{"compound": "low-density a-InGaZnO₄ (ρ = 5.53 g/cm³)", "system": "O atom (bonded to 1 Ga and 2 Zn; 3.91 Å from the defect) at interstitial H (charge +1; as a hydroxyl; nearest metals Zn at 2.4 Å, Zn at 2.4 Å, Zn at 2.4 Å, Ga at 2.4 Å and In at 2.7 Å)", "method": "r2SCAN meta-GGA", "remark": "not checked against measurements; a learned potential made the glass; without the cell's charged background, about 0.2 eV higher per unit of positive charge; with the core hole its sign may differ", "initial-state oxygen 1s core-electron binding energy minus its mean value in the film without defects [eV]": 0.14, "initial-state O 1s core-level shift (CLS) from the same atom's binding energy in the pristine structure [eV]": 0.14}
{"compound": "o-HfO₂", "space_group": "Pca2₁", "system": "native oxygen interstitial, charge +1, spin 1/2, about C1 symmetry, nucleus: Hf with 7 O at 2.03 to 2.25 Å, 4.56 Å from the atom with the most spin", "method": "PBEsol on HSE06 geometries", "remark": "this charge is never the stable one; the electron may be partly the host's own; the isotropic part lacks core polarization", "Hf-177 isotropic HFCC [MHz]": 7.69, "¹⁷⁷Hf dipolar HFC A_dip (A∥ = A_iso + 2A_dip) [MHz]": 1.33}
{"compound": "diamond cubic Si", "space_group": "Fd-3m", "system": "Ge on Si's site next to a vacancy of Si, in its lowest form at each charge", "method": "HSE06 hybrid DFT", "remark": "the spin is unsure", "Ω_rel at q = 0 [Å^3]": -20.4, "lowest (most negative or least positive) strain derivative of the formation energy among defect orientations, (001) biaxial tension, q = 0 [meV/%]": 38, "maximum dE_f/dε over defect orientations for biaxial tensile strain in the (001) plane, charge state 0 [meV/%]": 396, "dE_f/dε for uniaxial stress ∥ [110] (ε > 0 in tension, q = 0, min. over orientations) [meV/%]": 16, "maximum ∂E_form/∂ε over orientations, uniaxial tension along [110] with lateral relaxation, charge state 0 [meV/%]": 187}
{"compound": "ZrO₂", "space_group": "P4₂/nmc", "system": "tetragonal structure, in shear on (010) along [100], other stresses relaxed", "method": "GGA-PBEsol", "shear stress (true) at 1.4% applied shear strain [GPa]": 2.36, "shear stress (true) at 3.5% applied shear strain [GPa]": 5.86, "shear stress (true) at 7% applied shear strain [GPa]": 11.4}
{"compound": "bare Ru(0001) versus amorphous SiO2 with 4.1 OH per nm²", "system": "initial uptake of (cyclopentadienyl)tris(dimethylamido)hafnium after the inhibitor butanal (100 Pa; a full layer wherever it stays), precursor at 10 Pa", "method": "transition-state theory on optB88-vdW//r2SCAN+rVV10 (no better than guessing on published processes)", "remark": "r2SCAN+rVV10 missed its lab check on sticking probabilities; first steps on ideal surfaces, not a film's selectivity; one patch of a glass that a learned potential made; the slab has a lower form; this approach missed its lab check on selectivity; uptake on Ru(0001) may be too high", "orders of magnitude by which uptake on Ru(0001) is faster than on SiO₂ at 150 °C": -11.8, "orders of magnitude by which uptake on Ru(0001) is faster than on SiO₂ at 250 °C": -11.6, "orders of magnitude by which uptake on Ru(0001) is faster than on SiO₂ at 350 °C": -11.5}
{"compound": "monoclinic (P21/c) Hf0.5Zr0.5O2 with Mn on 3.12% of the cation sites and compensating vacancies on 1.56% of the O sites", "system": "stress-free, one quasi-random Zr16Hf15MnO63 cell", "method": "r2SCAN+rVV10", "remark": "not checked against measurements", "ε∞ (mean)": 4.72}
{"compound": "Al on Ta's site in amorphous TaB2", "system": "mean over sites", "method": "RPBE on r2SCAN geometries", "remark": "not checked against measurements; a learned potential made the glass", "substitutional defect formation energy (bulk Al and bulk Ta reservoirs) [eV]": 1.60}
{"compound": "interstitial H in amorphous In-Ga-Zn oxide (In:Ga:Zn = 1:1:4)", "system": "mean over sites", "method": "HSE06 hybrid DFT", "remark": "a learned potential made the glass; not checked against measurements; in r2SCAN it would probably ionise first at some sites", "lowest barrier for a single H hop between metal atoms, charge state -1 [eV]": 0.72}
{"compound": "CH₃C(CH₃)NC(CH₃)N* → CH₃C(CH₃)N* + CH₃CN* on Co/Si-terminated CoSi(100)", "method": "harmonic transition-state theory on optB88-vdW//rev-vdW-DF2", "remark": "the same calculation in rev-vdW-DF2 missed its lab check on barriers", "log10(kf/s⁻¹) at 200 °C": 6.9, "log10(kf/s⁻¹) at 300 °C": 7.9, "log10(kf/s⁻¹) at 400 °C": 8.6, "log10 of the site-normalized backward rate constant in s⁻¹ at unit coverages, 300 °C": 2.8}
{"compound": "short-circuited CoSi₂(111)/Hf₀.₅Zr₀.₅O₂(111)/CoSi₂(111) capacitor with a ferroelectric Pca2_1 film and Si-terminated electrodes", "system": "t = 6 cation layers, ordered alloy, fluorite CoSi₂ strain-matched to the film, abrupt monodomain model, P = 0 for cubic fluorite", "method": "LDA on r2SCAN+rVV10 geometries", "remark": "the same calculation in r2SCAN+rVV10 missed its lab check; includes any change in the interface's bonding", "change in electron barrier height on polarisation reversal (pointing away from the electrode minus towards it) [eV]": -0.05}
{"compound": "GaN", "system": "phosphorus at the nitrogen position, charge state q = 0", "method": "GGA-PBEsol", "interatomic separation r(P-Ga) for the 3 Ga atoms closest to P [Å]": 2.18, "harmonic phosphorus–gallium stretch constant for the 3 closest gallium atoms [eV/Å²]": 12.7, "d(P–Ga) for the 4th nearest Ga atom [Å]": 2.20, "P–Ga stretching force constant for the 4th nearest Ga atom [eV/Å²]": 11.5}
{"compound": "bare Rh(111) surface", "system": "Cl atom (bonded to Hf) of intact adsorbed HfCl4, adsorbate coverage of 1.01 per nm²", "method": "RPBE ΔSCF on r2SCAN+rVV10 geometries", "remark": "not checked against measurements", "Cl 2p3/2 XPS chemical shift referenced to Cl bonded to Hf in the free HfCl₄ molecule after addition of the adsorbate-free surface's work function [eV]": -2.88}